| formula | symmetry | functional | specific heat at constant volume at 298 K [J g⁻¹ K⁻¹] |
|---|---|---|---|
| rhabdophane-type neodymium phosphate | - | r²SCAN | 0.421 |
| ThLiKSe3 | Cmcm, #63 | r2SCAN+rVV10 | 0.273 |
| AlGaSrTe4 | P4/nbm, #125 | r2SCAN+rVV10 | 0.240 |
| K2(HCO3)F·H2O | P2_1/m, #11 | r²SCAN | 0.937 |
| CdBeSi2As4 | I-4, #82 | r²SCAN | 0.365 |
| maricite-type sodium iron phosphate | - | r2SCAN+U | 0.708 |
| V2Ba3S7 | P6_3, #173 | r2SCAN+rVV10 | 0.370 |
| Eu2H3Br | P-3m1, #164 | r²SCAN | 0.252 |
| Ca5MgSe6 | C2/m | r2SCAN+rVV10 | 0.407 |
| CaBePO4F | P2_1/c, #14 | r²SCAN | 0.781 |
| AlGaMgO4 | P4_122, #91 | r²SCAN | 0.647 |
| Ge2B2O5 | P1, #1 | r²SCAN | 0.566 |
| Ca6Se5S | C2/m | r2SCAN+rVV10 | 0.424 |
| Sr6Co(CN2)2N3 | P21212 | r²SCAN | 0.447 |
| CdAs2O6 (cadmium metaarsenate) | P-31m, #162 | r²SCAN | 0.434 |
| Ca2WO5 | C2 | r²SCAN | 0.443 |
| GaInCuAgTe4 | I-4, #82 | r2SCAN+rVV10 | 0.223 |
| monoclinic Mo2BaTeO9 | - | r²SCAN | 0.406 |
| Bi2Ba2S5 | C2/m, #12 | r2SCAN+rVV10 | 0.252 |
| Cr2Ag2GeS6 | C2/m, #12 | r²SCAN | 0.418 |
| beta-strontium uranate | - | r²SCAN | 0.316 |
| MnCa2SbO6 | P-1, #2 | r2SCAN+U | 0.550 |
| BiCO3 | R-3m, #166 | r2SCAN+rVV10 | 0.306 |
| cotunnite-type calcium hydride | Pnma, #62 | r²SCAN | 0.895 |